First-principles data

| Crystal | Space group | System | Method | Result |
|---|---|---|---|---|
| zirconium manganese silicide (ZrMnSi2) | #71 | - | r²SCAN | ρ_calc 5.67 g cm⁻³; decomposition energy (negative if stable) 8 meV per atom; atomization energy per atom 5.21 eV per atom; electronic density of states at the Fermi level N(EF) 0.36 per eV per atom |
| BeH(BH4) | C2221 | - | r²SCAN | theoretical band gap 4.9 eV |
| calcium lanthanum nickel nitride (Ca2La7Ni3N9) | #12 | double counting: fixed, bands: pbesol, kelvin: 600 | PBEsol+DMFT at 600 K with a fixed double counting | minimum of the magnetic-ion character at the VBM and at the CBM (DMFT, 0 if gapless or if the gap is set by a wide band) 0.00 % |
| LiMnO2 | C2/c | - | r²SCAN+U | rigidity modulus 52 GPa; Young's modulus (Y) 132 GPa |